Computed values

Q: What does LAK on r2SCAN geometries give for an O atom (bonded to 2 In and 1 Ga; 3.20 Å from the defect) at an O vacancy (charge 0; the missing O was bonded to 1 In and 2 Ga; nearest metals In at 1.6 Å, Ga at 1.6 Å, Ga at 2.5 Å, Ga at 3.3 Å and Ga at 3.6 Å) in amorphous InGaZnO4 of low density (4.75 g/cm³) (remark: such values missed their lab check; a learned potential made the glass; includes a lasting rearrangement of the glass)?
A: The C_Q (e²qQ/h) of ¹⁷O is 5.02 MHz.